DFT results

[1-10] asymmetric tilt boundary Σ3(22-1)/(001) in BCC Ta by PBEsol + Landauer transport (remark: the same calculation in r2SCAN missed its lab check) -> RA product 0.532 fΩ m², electron reflection coefficient R (mean), (22-1) side incidence 47.8 %, electron reflection coefficient R (mean), (001) side incidence 49.6 %, conductance per area from the Landauer formula 0.9157 ×10¹⁵ S/m²
the bcc Mo(110) / 4 atomic planes of hcp Ti(0001) / bcc Mo(110) junction, listed from the bottom up, matched at 15:14:15 surface cells, strained by up to 0.9%, close-packed rows parallel by LAK + Landauer transport (remark: the same calculation in r2SCAN missed its lab check on sharp joins of pure metals; an idealized interface) -> RA product 2.96 fΩ m², mean electron reflection probability 76.5 %, conductance per area from the Landauer formula 0.2584 ×10¹⁵ S/m²
(32-52) boundary between twin-related grains of close-packed hexagonal Hf by LAK + Landauer transport (remark: the same calculation in r2SCAN missed its lab check; a lower structure may exist; may depend on the cell's size) -> RA product 2.66 fΩ m², mean electron reflection probability 57.5 %, conductance per area from the Landauer formula 0.2163 ×10¹⁵ S/m²
(11-24)[1-100] symmetric tilt grain boundary in AlB2-type TiB2 by r2SCAN + Landauer transport (remark: this method missed its lab check on pure metals' clean boundaries; a lower structure may exist) -> RA product 5.51 fΩ m², mean electron reflection probability 63.1 %, conductance per area from the Landauer formula 0.1146 ×10¹⁵ S/m²